{"formula": "PbMgS2", "sg": "P3m1", "xc": "PBE", "m_e* [m_0]": 0.50}